CsScP$_2$Se$_2$S$_5$ in C2 by r2SCAN+rVV10 shifted to the HSE06 gap → refractive index n (λ → ∞) 2.26, high-frequency relative permittivity 5.12, n(589 nm) 2.39, optical anisotropy Δn in the long-wavelength limit 0.114, birefringence at a wavelength of 589 nm 0.158, direct absorption onset at α = 1 μm⁻¹ 2.98 eV
perovskite NaZnF$_3$ by DFT (r2SCAN) → ratio of bulk modulus to shear modulus 2.26, longitudinal elastic wave velocity (v$_l$) 5.49 km/s, shear-wave speed c$_s$ 2.90 km/s, average sound speed v$_{avg}$ 3.24 km/s, Θ$_D$ 426 K, minimal lattice thermal conductivity (k$_{min}$) 1.2 W/m-K
Ag3Cu2PuO6 in C2/m by DFT (r2SCAN) → hull distance 62 meV per atom, cohesive energy 4.23 eV per atom, ρ 7.98 g/cm^3, heat of formation with spin-orbit effects included -1.197 eV per atom
Mg$_6$IrAu$_5$ in Cmmm by DFT (r2SCAN) → orbital-resolved DOS at E$_F$ for Ir 5d (eV⁻¹ per Ir atom) 0.63, orbital-resolved DOS at E$_F$ for Au 5d (eV⁻¹ per Au atom) 0.057
La$_5$P$_4$S in I4/mmm by r2SCAN+rVV10 → volume per atom 27.2 Å^3/atom
AlVF$_6$ in R$\bar{3}$ by r2SCAN + spin-orbit coupling → V orbital magnetic moment (spin quantization axis along c) -0.027 μ_B, m$_{orb}$(V) for M ∥ a -0.039 μ_B
FeRu$_6$Al$_5$ in Cmmm, ruthenium-99 Mössbauer spectra by DFT (r2SCAN) → mean IS (vs. metallic Ru) -0.34 mm/s
C$_{14}$H$_{18}$ in P2$_1$/c by hybrid DFT (HSE06) → calculated minimum direct band gap 5.56 eV, bandgap calculated with spin–orbit coupling (SOC) 5.38 eV
Y2Ru2Al in C2/c by DFT (r2SCAN) → average Bader volume per Y atom 16.0 Å³, average Bader volume per Ru atom 28.6 Å³, average Bader volume per Al atom 12.0 Å³
Y$_2$NiRu in Amm2 by DFT (r2SCAN) → absolute value of eQV_zz/h at the ruthenium nucleus 40.2 MHz, highest pure quadrupole resonance frequency of ruthenium 11.0 MHz
InSn2Bi in I4/mmm by r2SCAN+rVV10 → R at λ = 450 nm 88 %, R at λ = 550 nm 88 %, R at λ = 633 nm 88 %, R at λ = 650 nm 88 %
Sc5Rh4Cu in P4/mmm by DFT (r2SCAN) → ε$_1$ at 633 nm -6.1, imaginary part of the relative permittivity at 633 nm 8.5